1. orthorhombic WTiSi [Pnma]: TM density of states within about 0.4 eV of the Fermi level 0.467 states/eV per atom
2. tetragonal Pt₄Rh₅Fe [P4/mmm], nickel-for-platinum substitution (Ni_Pt) (site 2 of 2), dopant: Ni, 12.5%: DFT-PBEsol (remark: not the ground state) lattice constant a 2.695 Å, lattice constant c 18.82 Å, mean distance from the doped site to its 12 nearest neighbours 2.664 Å, change in volume per atom -1.492 %
3. monoclinic In₂NP [Cm], neutral indium vacancy (V_In) (site 5 of 6), pure-element reservoirs, 36-atom supercell: DFT-r2SCAN defect formation energy 5.1 eV
4. trigonal ZnPd₆La₂ [P3̄m1], (101̄1) surface, film thickness 7.6 Å: DFT-HSE06 calculated band gap 0.0 eV